Computed values

## CdSnTe2 [P4mm]
rev-vdW-DF2 results
remark: doubtful
lattice parameter c: 4.067 Å

## ScLiO2 [No. 92]
PBEsol results
V/N: 12.8 Å^3/atom